First-principles data

Formula  Symmetry  System  Functional  Remark  ω_max(Γ) [cm-1]
ordered Sn0.5Ge0.5O  P4mm  (001) in-plane biaxial strain of -4.5%  LDA  without LO-TO splitting  574
TiV4W  F-43m  (001) in-plane biaxial strain of +1%  SevenNet-l3i5 (machine-learned potential)  without LO-TO splitting  272
CsSrH2F  P4/mmm  (001) in-plane biaxial strain of +1%  GGA-PBEsol  without LO-TO splitting  1013
Na2KPS4  I-42m  -  r²SCAN  without LO-TO splitting  536